Calculated properties

W in Im-3m, interstitial S by RPBE (remark: not checked against measurements; may not be converged with the cell's size) -> formation energy relative to the most stable S site 3.25 eV